DFT results

crystal	symmetry	system	theory	remark	electron affinity χ [eV]	experiment
CsHSe	P2_1/m, No. 11	(010)-oriented surface, 11.1 Å thick film	DFT-r2SCAN	-	1.24	-
Li3NbO4 (lithium orthoniobate)	I4/mmm, No. 139	(100)-oriented surface, 8.2 Å thick film	r2SCAN+D3(BJ)	-	3.10	-
SiO2 (silicon dioxide)	R32, No. 155	(10-10)-oriented surface, 4.6 Å thick film	DFT-r2SCAN	-	2.96	SiO2 (amorphous): electron affinity = 0.9 eV (298 K)
ScSeS	P-1, No. 2	(110)-oriented surface, 11.5 Å thick film	r2SCAN-L	-	4.50	-
InAlO3 (indium aluminum oxide)	R3c, No. 161	(11-20)-oriented surface, 7.7 Å thick film	DFT-r2SCAN	-	4.41	-
ZrS2I2	-	sheet	DFT (LDA)	-	4.87	-
LaVO4 (lanthanum vanadate)	I4_1/a, No. 88	(001)-oriented surface, 5.9 Å thick film	WC	-	3.23	-
PuOBr (plutonium oxybromide)	P4/nmm, No. 129	(100)-oriented surface, 4.0 Å thick film	DFT-HSE06	-	2.83	-
ilmenite NiTiO3	R-3	(11-20) surface, 10.0 Å film	LDA+U	not the ground state	4.65	-
scheelite-type potassium pertechnetate	I4_1/a, No. 88	(001)-oriented surface, 9.4 Å thick film	DFT (LDA)	-	4.30	-
W2Mo3S2Se8	Cm, No. 8	nanosheet, layer count 2	HSE12s	doubtful	3.94	-
Sr2ScSbO6	-	thin film exposing the (010) face, approx. thickness 11 Å, S instead of the outermost O	DFT-HSE06	-	4.90	-
SnTeS4	-	point defect Ta(Sn) in a sheet, 1 of 12 replaced	rMS-RPBEl	-	5.06	-
InSbSeTe2	-	neutral Se vacancy in a sheet, 35-atom cell	DFT-PBEsol	doubtful	4.73	-
KCuO2 (potassium cuprate(III))	Cmcm, No. 63	(100)-oriented surface, 11.2 Å thick film	DFT-HSE06	-	2.69	-
Y2Zr2O7 (yttrium zirconate)	C2/m, No. 12	(010)-oriented surface, 9.4 Å thick film	HSE12	-	1.58	-
Sc2V2O7 (scandium vanadium oxide)	C2/m, No. 12	(010)-oriented surface, 8.9 Å thick film	DFT-PBEsol	-	3.33	-
In3Ga2As5	C2	(100) surface, 9.4 Å film	DFT (LDA)	doubtful: the cells may differ in a second way, such as a distortion that only some of them made, so their differences needn't come from the stated change	4.29	-
CdGaAsS	R3m	(11-20) surface, 12.1 Å film	DFT-r2SCAN	-	3.95	-
MgSnBi2	I-42d	(110) surface, 11.9 Å film	DFT-PBEsol	-	4.33	-
PbMn2Cl6	P-31m	(11-20) surface, 12.9 Å film	DFT-r2SCAN	-	3.61	-
CdI2-type calcium iodide	P-3m1, No. 164	nanosheet, layer count 1	HSE06+D3	-	2.37	-
FeWO4Cl	P4/nmm	sheet, 2 layers	DFT-r2SCAN	not the ground state	6.65	-
Ca4GeS5	-	thin film exposing the (100) face, roughly 9 angstroms thick, using the ordered phase's crystallographic axes, outermost calcium atoms replaced by zinc	BLYP	-	3.03	-
B5As3Sb2	C2, No. 5	(100)-oriented surface, 11.7 Å thick film	DFT-PBEsol	-	5.00	-
tetragonal thallium monosulfide	I4/mcm, No. 140	(100)-oriented surface, 3.8 Å thick film	DFT-r2SCAN	-	4.33	-
In2Al2NP3	P3m1, No. 156	(11-20)-oriented surface, 5.8 Å thick film	mTASK	-	3.33	-
CsHgFCl2	P2_1/m, No. 11	(010)-oriented surface, 4.5 Å thick film	MS-B86bl	doubtful: the cells may differ in a second way, such as a distortion that only some of them made, so their differences needn't come from the stated change	2.52	-
CaMgS2 (calcium magnesium sulfide)	Cmcm, No. 63	(001)-oriented surface, 10.9 Å thick film	rSCAN	-	1.77	-
tetragonal bismuthyl bromide	-	nanosheet, layer count 1	rev-vdW-DF2	-	5.03	-
CdInPSe	-	thin film exposing the (11-20) face, roughly 8 angstroms thick, using the ordered phase's crystallographic axes, outermost phosphorus atoms replaced by antimony	DFT-HSE06	-	3.53	-
Rb2AuCuTe2	C2/m	(010) surface, 8.1 Å film	HISS+SOC	-	2.91	-